Calculated properties

1. Si(OH)3-NHSiH3 + NH4⁺/HF2⁻ reaction in water (Si–N cleavage, silicon nitride cluster model), with 3 extra waters treated explicitly, 1 mol L⁻¹ preassembled etchant, via an associative path other than the lowest path identified: PBE0-D3(BJ)/SMD//B3LYP-D4 (remark: this method missed its lab check; ωB97M-V's Si-N barriers are far below those from measured etch rates) Gibbs energy of activation at 25 °C taken as the largest increase from the reactants or any preceding minimum 59.8 kJ mol⁻¹
2. gas-phase oxidative addition MoCp2 + CH3OH → MoH(CH3O)Cp2: transition-state theory with Eckart tunneling on ωB97M-V//ωB97X-D3(BJ) (remark: this method missed its lab check on rates; needs a change of spin, so may be far slower; may be far slower at low pressure) log10 P_rxn (per collision, singlet channel, T = 100 °C, high-pressure limit) -14.1, log10 P_rxn (per collision, singlet channel, T = 200 °C, high-pressure limit) -12.5, log10 P_rxn (per collision, singlet channel, T = 300 °C, high-pressure limit) -11.3, log10 P_rxn (per collision, singlet channel, T = 400 °C, high-pressure limit) -10.5
3. gas-phase dissociation PhEt⁺ → Ph + C2H5⁺, parent molecule: ethylbenzene: ωB97M-V//ωB97X-D3(BJ) (remark: not checked against measurements) E_diss at 0 K 3.77 eV
4. Ge dangling bond back-bonded to three Ge atoms near the HfO2/Ge(001) interface, 0.7 Å into the Ge from interface 2, the lower (001) face of Ge against HfO2, total charge 0, reaction: Ge• + H2 → Ge-H + H: r2SCAN+rVV10 (remark: one path at one site in one model; the released atom ends up bonded, not free; an end point may not be fully relaxed; the path dips below its end; not checked against measurements) E_FS relative to neutral DB + H2(g) 0.66 eV
5. the gas-phase protolysis IrCl(CO)3 + HCOOH → Ir(HCOO)(CO)3 + HCl: PW6B95-D3(BJ)//ωB97X-D3(BJ) (remark: the same calculation in ωB97M-V missed its lab check on transition metals' reaction enthalpies) Δ_rH(298 K) 43.5 kJ mol⁻¹
6. gaseous Rh(OMe)2, name: dimethoxorhodium: binary-encounter-Bethe (BEB) theory on Hartree-Fock orbitals with an ωB97M-V threshold (remark: not checked against measurements; Hartree-Fock's electronic state may differ from DFT's) 70 eV total electron ionisation (EI) cross-section 12.7 Å², 100 eV total electron ionisation (EI) cross-section 12.9 Å², 200 eV total electron ionisation (EI) cross-section 10.9 Å², 500 eV total electron ionisation (EI) cross-section 6.75 Å², 1000 eV total electron ionisation (EI) cross-section 4.18 Å²
7. the reaction TiCpCl* → Ti(Cp)* + Cl* on N/Ti-terminated TiN(100): RPBE//rev-vdW-DF2 reaction barrier measured from the adsorbed reactant 1.13 eV
8. dissociative electron capture by gaseous W(C6H6)(CO)3 to form the W(CO)3⁻ anion and neutral C6H6: B2GP-PLYP-D3(BJ)//ωB97X-D3(BJ) (remark: not checked against measurements) 0 K thermochemical threshold energy 1.70 eV
9. 4H-SiC, In_Si, 4H phase, 1×10²⁰ cm⁻³ defects on Si h sites, charge state -1, without free-carrier scattering: r2SCAN + T-matrix and Boltzmann transport (remark: this method missed its lab check on dopants that give free carriers; the defect's scattering is probably a little low) mean defect-induced phonon scattering rate at 2 THz 1.2 ns⁻¹, mean defect-induced phonon scattering rate at 3 THz 13 ns⁻¹, mean defect-induced phonon scattering rate at 4 THz 280 ns⁻¹, mean defect-induced phonon scattering rate at 6 THz 120 ns⁻¹, mean defect-induced phonon scattering rate at 8 THz 66 ns⁻¹, mean defect-induced phonon scattering rate at 12 THz 74 ns⁻¹
10. single interstitial Ru atom in a-Ta2O5, mean over the most stable site of each cell: DD-PBE0 on r2SCAN geometries (remark: not checked against measurements; a learned potential made the glass) (4+/3+) transition level above the valence band 2.26 eV, (3+/2+) triple donor level above the valence band 2.96 eV, (2+/+) double donor level above the valence band 3.64 eV, (+/0) donor level above the valence band 3.70 eV
11. amorphous phase of InGaZnO4 (3 K/ps quench), O atom (bonded to 1 In and 2 Ga at 1.85 to 2.10 Å), pristine, quenched model 2: LAK on r2SCAN geometries (remark: such values missed their lab check; a learned potential made the glass) ¹⁷O quadrupolar coupling constant C_Q 5.72 MHz
12. amorphous mixed oxide of indium, gallium and zinc in the atomic proportions 2:1:1, O atom (bonded to 2 Ga and 1 Zn at 1.88 to 1.95 Å), pristine, quenched model 7: HSE06 on r2SCAN geometries (remark: such values missed their lab check; a learned potential made the glass; the sign means little, as η is near 1) ¹⁷O quadrupolar coupling constant C_Q -3.28 MHz